| crystal | case | method | remark | result |
|---|---|---|---|---|
| amorphous SiO<sub>2</sub> with a methylated surface, used as a model of SiOCH, having 2.8 Si-CH<sub>3</sub> and 1.4 OH per square nanometer | reaction O-[C4H12NSi]* + Ru(EtCp)(dmpd) → O-Ru(EtCp)* + [C4H12NSi]dmpd (Ru(EtCp)(dmpd) = (2,4-dimethylpentadienyl)(ethylcyclopentadienyl)ruthenium) at a full inhibitor layer of bis(dimethylamino)dimethylsilane (bound by SiMe2(NMe2)2 + H* → SiC4H12N* + C2H7N; 0.7 per nm²), slab cell with a surface area of 1.45 nm² | optB88-vdW//r²SCAN+rVV10 | not checked against measurements; one patch of a glass that a learned potential made; the slab may have a lower form | reaction energy from the separated reactants to the adsorbed products 0.53 eV; ΔE, separated reactants → separated products 2.66 eV |
| CH<sub>2</sub>NH adsorbed on the Si-terminated NbSi<sub>2</sub>(10-12) surface | - | RPBE//rev-vdW-DF2 | the same calculation in rev-vdW-DF2 missed its lab check | ΔE<sub>ads</sub> (negative for stable adsorption) -1.13 eV; ΔE<sub>form</sub> with CH<sub>4</sub>, NH<sub>3</sub> and H<sub>2</sub> gases as the energy reference 1.33 eV |